Task: estimate the LDA result for Rh2CoSn (I4/mmm).
Answer: density of electronic states g(E) within roughly 0.2 eV on either side of the Fermi level 1.015 states/eV per atom, average band velocity magnitude at E_F 2.633 10⁵ m/s, spin polarisation near the Fermi level -42.50 %, largest on-site spin moment 1.601 Bohr magnetons, MCA energy (positive for easy-axis anisotropy) -0.137 meV per atom and MAE per unit volume (positive for easy-axis anisotropy) -1.578 MJ/m³

Task: estimate the AM05 result for Sc3Ir4Zn (R-3m).
Answer: density of electronic states g(E) within roughly 0.2 eV on either side of the Fermi level 0.365 states/eV per atom

Q: What does rMS-RPBEl give for La5TiSe4 (I4/m)?
A: The density of electronic states g(E) within roughly 0.2 eV on either side of the Fermi level is 0.722 states/eV per atom, the spin polarisation near the Fermi level is 1.68 % and the largest on-site spin moment is 1.841 Bohr magnetons.

Q: What does HSE give for Y3Au2Ag3 (P-62m)?
A: The density of electronic states g(E) within roughly 0.2 eV on either side of the Fermi level is 0.388 states/eV per atom.

Q: What does rev-vdW-DF2 give for ZrTiSe2Te2 (P3m1) (pressurized to 3 GPa)?
A: The density of electronic states g(E) within roughly 0.2 eV on either side of the Fermi level is 0.386 states/eV per atom.

Q: What does BEEF-vdW give for Fe8Ag (I4/mmm) (nonmagnetic calculation)?
A: The density of electronic states g(E) within roughly 0.2 eV on either side of the Fermi level is 1.535 states/eV per atom.

Q: What does GGA-PBEsol give for Ta2Ti2BiSb (I4mm)?
A: The density of electronic states g(E) within roughly 0.2 eV on either side of the Fermi level is 0.657 states/eV per atom.

Task: estimate the GFN1-xTB (tight binding) result for Si2C3 (R3m) (pressurized to 2 GPa) (remark: doubtful: it relaxed to a cell whose proportions differ from the given one's by over 8%).
Answer: density of electronic states g(E) within roughly 0.2 eV on either side of the Fermi level 0.114 states/eV per atom

Task: estimate the HSE result for WAs (Pnma) ((001) biaxial strain, ε = +2%).
Answer: density of electronic states g(E) within roughly 0.2 eV on either side of the Fermi level 0.287 states/eV per atom, energy relative to the unstrained structure 9.956 meV per atom and mean biaxial stress (tension positive) 4.776 GPa

Q: What does HSE give for SrVFeP2 (I-4m2) (remark: doubtful)?
A: The density of electronic states g(E) within roughly 0.2 eV on either side of the Fermi level is 0.091 states/eV per atom, the spin polarisation near the Fermi level is -90.95 % and the largest on-site spin moment is 3.023 Bohr magnetons.

Task: estimate the LDA result for tantalum monosulfide (I41md).
Answer: density of electronic states g(E) within roughly 0.2 eV on either side of the Fermi level 0.497 states/eV per atom and average band velocity magnitude at E_F 5.103 10⁵ m/s

Q: What does vdW-DF give for Sc2AgCu2 (I4/mmm)?
A: The density of electronic states g(E) within roughly 0.2 eV on either side of the Fermi level is 0.645 states/eV per atom.

Q: What does LDA give for Al2Ga2N3As (P3m1) (-3.6% uniaxial strain along [0001])?
A: The density of electronic states g(E) within roughly 0.2 eV on either side of the Fermi level is 0.083 states/eV per atom.

Q: What does GGA-PBEsol give for MgLaIrGe2 (I-4m2) (+3.6% uniaxial strain along [001], other dimensions held)?
A: The density of electronic states g(E) within roughly 0.2 eV on either side of the Fermi level is 0.486 states/eV per atom, the energy relative to the unstrained structure is 13.19 meV per atom and the uniaxial tensile stress (negative in compression) is 6.035 GPa.

Task: estimate the vdW-DF3-opt1 result for LaRuGeSi (P21/m).
Answer: density of electronic states g(E) within roughly 0.2 eV on either side of the Fermi level 0.407 states/eV per atom

Task: estimate the rMS-RPBEl result for Cr4AuGeC2 (P-6m2).
Answer: density of electronic states g(E) within roughly 0.2 eV on either side of the Fermi level 0.878 states/eV per atom

Q: What does GGA-PBEsol give for rutile TaO2 (P42/mnm) (+2.25% uniaxial strain along [100], other dimensions held)?
A: The density of electronic states g(E) within roughly 0.2 eV on either side of the Fermi level is 0.398 states/eV per atom, the energy relative to the unstrained structure is 6.422 meV per atom and the uniaxial tensile stress (negative in compression) is 8.085 GPa.

Task: estimate the r²SCAN result for Mn4NiAl5 (P4/mmm) ((100) biaxial strain, ε = +1%).
Answer: density of electronic states g(E) within roughly 0.2 eV on either side of the Fermi level 0.485 states/eV per atom, spin polarisation near the Fermi level -23.75 %, largest on-site spin moment 2.900 Bohr magnetons, energy relative to the unstrained structure 2.268 meV per atom and mean biaxial stress (tension positive) 2.619 GPa

Task: estimate the r2SCAN+D3(BJ)+SOC result for BaRh2Sn (R-3m).
Answer: density of electronic states g(E) within roughly 0.2 eV on either side of the Fermi level 0.679 states/eV per atom and average band velocity magnitude at E_F 4.371 10⁵ m/s

Task: estimate the HSE result for TaMnAl2 (P4/mmm) (fixed VMnAl2 cell).
Answer: density of electronic states g(E) within roughly 0.2 eV on either side of the Fermi level 0.307 states/eV per atom, spin polarisation near the Fermi level -36.34 % and largest on-site spin moment 3.515 Bohr magnetons

Task: estimate the r²SCAN result for LiNiGa6 (P4/mmm).
Answer: density of electronic states g(E) within roughly 0.2 eV on either side of the Fermi level 0.301 states/eV per atom

Q: What does GGA-PBEsol give for Mg3Ag4Al (I4/mmm)?
A: The density of electronic states g(E) within roughly 0.2 eV on either side of the Fermi level is 0.224 states/eV per atom.

Q: What does r²SCAN give for Cu2Al3 (I4/mmm)?
A: The density of electronic states g(E) within roughly 0.2 eV on either side of the Fermi level is 0.322 states/eV per atom.

Task: estimate the LDA result for TiVIr6 (P-6m2) (pressurized to 20 GPa).
Answer: density of electronic states g(E) within roughly 0.2 eV on either side of the Fermi level 0.537 states/eV per atom

Q: What does GGA-PBEsol give for BaLaPd2P2 (P-3m1) ((0001) biaxial strain, ε = -1.2%)?
A: The density of electronic states g(E) within roughly 0.2 eV on either side of the Fermi level is 0.263 states/eV per atom, the energy relative to the unstrained structure is 4.467 meV per atom and the mean biaxial stress (tension positive) is -2.701 GPa.

Task: estimate the HSE result for Mn2RhN (P-6m2) (remark: doubtful: a missing or small moment may come from starting with too little spin, or none).
Answer: density of electronic states g(E) within roughly 0.2 eV on either side of the Fermi level 0.740 states/eV per atom and average band velocity magnitude at E_F 3.529 10⁵ m/s

Q: What does LDA give for Zr2Ir3CuSi4 (P-4m2) ((001) biaxial strain, ε = +3%)?
A: The density of electronic states g(E) within roughly 0.2 eV on either side of the Fermi level is 0.479 states/eV per atom.

Task: estimate the GGA-PBEsol result for ZrPt7 (Fm-3m).
Answer: density of electronic states g(E) within roughly 0.2 eV on either side of the Fermi level 1.000 states/eV per atom

Q: What does r²SCAN give for TiAu6Sn (C2/m) (+2.25% biaxial strain in the (001) plane, other dimensions held)?
A: The density of electronic states g(E) within roughly 0.2 eV on either side of the Fermi level is 0.488 states/eV per atom, the energy relative to the unstrained structure is 15.07 meV per atom and the mean biaxial stress (tension positive) is 5.617 GPa.

Q: What does r²SCAN give for PtPd6Cd (P4/mmm)?
A: The density of electronic states g(E) within roughly 0.2 eV on either side of the Fermi level is 1.503 states/eV per atom.

Q: What does vdW-DF3-opt2 give for CaAuGa6 (P4/mmm) (pressurized to 20 GPa)?
A: The density of electronic states g(E) within roughly 0.2 eV on either side of the Fermi level is 0.152 states/eV per atom.

Q: What does LDA (VWN) give for Lu3PdNi2 (P4/mmm) (on the lattice of Sc3PdNi2)?
A: The density of electronic states g(E) within roughly 0.2 eV on either side of the Fermi level is 0.540 states/eV per atom.